[r2SCAN+rVV10] clean (10-10) surface of AlN, Br atom (bonded to Al of the surface) of reacted HBr (split into Br (on Al) and H (on N)), coverage = 1.08/nm2 (remark: other products may be lower): interatomic distance of the Br-Al bond (adsorbate to substrate) = 2.31 Å, height above the topmost non-hydrogen atom of the adsorbate-free surface = 2.3 Å
[r2SCAN+rVV10] clean α-Al2O3(0001) surface, Br atom (bonded to Al of the surface) of reacted SiBr4 (split into Br3Si (on Al and O) and Br (on Al)), coverage = 0.73/nm2 (remark: other products may be lower): interatomic distance of the Br-Al bond (adsorbate to substrate) = 2.30 Å, height above the topmost non-hydrogen atom of the adsorbate-free surface = 2.8 Å
[r2SCAN+rVV10] α-cristobalite SiO2(101) surface with 4.9 single silanol groups per nm², Br atom (bonded to Al) of intact adsorbed AlBr3, coverage = 0.61/nm2: length of the Br–Al bond = 2.25 Å, height above the topmost non-hydrogen atom of the adsorbate-free surface = 2.8 Å